Calculated properties

the aqueous cleavage of the Si-O bond of Si(OH)3-OH by H2O2 (keeping its O-O bond) (3 further explicit waters, etchant at 1 mol/L, associative path) was studied in LC-ωPBE-D3(BJ)/SMD//B3LYP-D4 (remark: this method missed its lab check), where its Gibbs free energy of the reactant complex relative to the separated reactants at 25 °C equals 20.6 kJ/mol, its free energy of intermediate 1 (adduct) at 25 °C with respect to the separated reactants equals 78.3 kJ/mol, its relative Gibbs energy of the adduct INT2 (25 °C, separated reactants as zero) equals 67.2 kJ/mol, its Int3 adduct free energy vs. free reactants (25 °C) equals 66.1 kJ/mol, its ΔG(separated reactants → Si-O cleavage TS3) at 25 °C equals 71.4 kJ/mol and its relative Gibbs energy of the post-reaction complex (25 °C, separated reactants as zero) equals 33.5 kJ/mol.
Within ωB97M-V/C-PCM//B3LYP-D4, NH4⁺-assisted cleavage by F⁻ of the Ge–Si bond in a Ge(SiH3)(OH)2-SiH3 cluster representing SiGe in water (3 extra explicit H2O, [preassociated etchant] = 1 M, associative mechanism) (remark: this method missed its lab check) is found to have a Gibbs free energy of the reactant complex relative to the separated reactants at 25 °C of 12.3 kJ/mol, a G(TS1) − G(separated reactants) for Ge–F formation at 25 °C of 36.1 kJ/mol, a free energy of intermediate 1 (adduct) at 25 °C with respect to the separated reactants of 20.0 kJ/mol, a free energy of the second transition state (Ge–Si bond breaking) relative to the isolated reactants at 25 °C of 119.4 kJ/mol, a ΔG(IM2) relative to isolated reactants (bond cleaved, new group on central atom, T = 25 °C) of 118.1 kJ/mol and a ΔG(TS3, 2 H transfers) vs. separated reactants at 25 °C of 129.7 kJ/mol.
Within LC-ωPBE-D3(BJ)/SMD//B3LYP-D4, OH⁻ attack on an Al(OH)2(H2O)-SbH2 cluster representing AlSb with Al–Sb bond rupture in aqueous medium (hydrolytic pathway, 1 M etchant, 3 added explicit waters) (remark: this method missed its lab check; includes the metal's uptake of water; the metal may hold too few waters) is found to have a Gibbs free energy of the reactant complex relative to the separated reactants at 25 °C of -57.4 kJ/mol, a Gibbs energy of the first transition state relative to the separated reactants (Al-Sb breaks, 25 °C) of -47.4 kJ/mol, a Gibbs energy of the intermediate relative to the separated reactants (with the bond broken and no new group other than water on the metal, 25 °C) of -60.1 kJ/mol, a Gibbs free energy of the second transition state (H transfer) relative to the separated reactants at 25 °C of -51.9 kJ/mol and a relative Gibbs energy of the post-reaction complex (25 °C, separated reactants as zero) of -124.9 kJ/mol.
In–P oxidation by H2O2(aq) in InP modeled as the In(OH)2(H2O)-PH2 cluster (stepwise oxidation mechanism, 3 additional explicit waters, etchant concentration 1 mol/L) was studied in ωB97M-V/SMD//B3LYP-D4 (remark: this method missed its lab check; includes the metal's uptake of water; the metal may hold too few waters), where its Gibbs free energy of the reactant complex relative to the separated reactants at 25 °C equals -15.0 kJ/mol, its Gibbs energy of the first intermediate relative to the separated reactants (with the bond whole and no new group other than water on the metal after the oxidant has split, 25 °C) equals -289.5 kJ/mol, its Gibbs energy of the second intermediate relative to the separated reactants (with the bond whole and no new group other than water on the metal after the oxidant has split, 25 °C) equals -322.7 kJ/mol, its Gibbs free energy of TS3 (In-O bond formation) relative to the separated reactants at 25 °C equals -304.4 kJ/mol, its Gibbs energy of the third intermediate relative to the separated reactants (with the bond whole and a new group other than water on the metal after the oxidant has split, 25 °C) equals -323.3 kJ/mol and its TS4 Gibbs free energy w.r.t. reactants at infinite separation (In–O bond making, 25 °C) equals -303.2 kJ/mol.
the Ge-O bond-breaking step in wet etching of GeO2 (modeled by the Ge(OH)3-OGeH3 cluster) by liquid water (microsolvated by 3 additional waters, in pure water, associative channel) was studied in ωB97M-V/C-PCM//B3LYP-D4 (remark: this method missed its lab check), where its Gibbs free energy of the reactant complex relative to the separated reactants at 25 °C equals 21.1 kJ/mol, its free energy of intermediate 1 (adduct) at 25 °C with respect to the separated reactants equals 35.4 kJ/mol, its relative Gibbs energy of the adduct INT2 (25 °C, separated reactants as zero) equals 70.1 kJ/mol, its Int3 adduct free energy vs. free reactants (25 °C) equals 31.7 kJ/mol, its ΔG‡ of TS4 (Ge–O bond scission) measured from the separated reactants at 25 °C equals 43.0 kJ/mol and its relative Gibbs energy of the post-reaction complex (25 °C, separated reactants as zero) equals 21.5 kJ/mol.
Within LC-ωPBE-D3(BJ)/SMD//B3LYP-D4, germanium–hydrogen bond scission in GeF3-H on reaction with HF2⁻ under aqueous conditions (associative attack at 1 molar etchant, with 3 more water molecules included explicitly) (remark: this method missed its lab check) is found to have a Gibbs free energy of the reactant complex relative to the separated reactants at 25 °C of 36.5 kJ/mol, a free energy of intermediate 1 (adduct) at 25 °C with respect to the separated reactants of -14.0 kJ/mol, a G_rel of the second TS (H transfer and Ge–F bond formation, 25 °C, zero at the isolated reactants) of 0.0 kJ/mol, a relative Gibbs energy of the adduct INT2 (25 °C, separated reactants as zero) of -9.5 kJ/mol, a Gibbs energy of the third transition state relative to the separated reactants (Ge-H breaks and H transfer, 25 °C) of 46.5 kJ/mol and a relative Gibbs energy of the post-reaction complex (25 °C, separated reactants as zero) of -66.2 kJ/mol.
the aqueous cleavage of the Hf-O bond of Hf(OH)3-OHf(OH)3 (a cluster model of HfO2) by OH⁻ (4 further explicit waters, etchant at 1 mol/L, hydrolysis) was studied in r2SCAN-D4/SMD//B3LYP-D4 (remark: this method missed its lab check; includes the metal's uptake of water; the metal may hold too few waters; forms with a further bridge, which can be much lower, were left out), where its Gibbs free energy of the reactant complex relative to the separated reactants at 25 °C equals -107.5 kJ/mol, its Gibbs free energy of activation for Hf–O bond cleavage at 25 °C relative to the separated reactants equals -62.2 kJ/mol and its relative Gibbs energy of the post-reaction complex (25 °C, separated reactants as zero) equals -91.7 kJ/mol.
HF2⁻ attack on an Al(OH)F(H2O)-OAl(OH)2(H2O) cluster representing Al2O3 with Al–O bond rupture in aqueous medium (3 additional explicit waters, etchant concentration 1 mol/L, via initial coordination of the entering group to the metal) was studied in ωB97M-V/SMD//B3LYP-D4 (remark: this method missed its lab check; includes the metal's uptake of water; the metal may hold too few waters; forms with a further bridge, which can be much lower, were left out), where its Gibbs free energy of the reactant complex relative to the separated reactants at 25 °C equals 0.9 kJ/mol, its ΔG at 25 °C from the separated reactants to the first transition state (Al–F bond formation with hydrogen transfer) equals 7.4 kJ/mol, its ΔG for forming the first intermediate, with the bond unbroken and a new non-water ligand on the metal, from the separate reactants at 25 °C equals -65.8 kJ/mol, its ΔG(separated reactants → transition state 2) for forming the Al–F bond at 25 °C equals -33.6 kJ/mol, its ΔG of the second intermediate vs. separated reactants (bond intact, new ligand other than H2O on the metal, 25 °C) equals -93.7 kJ/mol and its ΔG(separated reactants → Al-O cleavage TS3) at 25 °C equals -53.1 kJ/mol.